DFT results

RhSiTe (P3̄m1, #164)
functional: r2SCAN+D4
volume: 20.6 Å³/atom

MgNd₂N₂Se (P6₃/mmc, #194), (101̄0) face
functional: r²SCAN
remark: may be polar
surface energy: 0.90 J m-2